## C (Fd-3m), Al on C's site next to interstitial C, charge -2, spin 1/2, about Cs symmetry, nucleus: C with 3 C at 1.32 to 1.40 Å, part of the defect and with the most spin
HSE06 hybrid DFT results
¹³C hyperfine tensor eigenvalue with the smallest absolute value: 1.24 MHz
intermediate-magnitude principal value of the ¹³C hyperfine tensor: 2.00 MHz
¹³C hyperfine tensor eigenvalue with the largest absolute value: 234 MHz
core spin-polarisation contribution to the ¹³C Fermi contact term: -91.3 MHz